DFT results

[HSE06] cubic TiAl3, uniaxial [110] strain of +1%: N(E) within ~0.2 eV of EF = 0.496 states/eV per atom, mean Fermi speed = 5.808 10⁵ m/s, E(ε) − E(0) = 0.843 meV atom⁻¹, σ (uniaxial, tension positive) = 1.794 GPa
[rVV10] SrMo2Si2C in #123: N(E) within ~0.2 eV of EF = 0.516 states/eV per atom
[PBEsol+SOC] ordered Cd0.5Hg0.5MnTe2 in #156, at the lattice parameters of CdHgZn2Te4: N(E) within ~0.2 eV of EF = 0.258 states/eV per atom, maximum site-projected spin moment = 4.285 μB, maximum absolute m_orb over all atomic sites = 0.026 μB
[r2SCAN] ordered Mg0.5Zn0.5Hf in #99: N(E) within ~0.2 eV of EF = 0.601 states/eV per atom, mean Fermi speed = 4.254 10⁵ m/s, orientationally averaged unscreened plasma frequency = 4.163 eV, basal-plane Drude plasma energy ħω_p = 4.301 eV, unscreened plasma frequency along c = 3.871 eV, orientation-averaged ρλ product = 14.60 10⁻¹⁶ Ω m²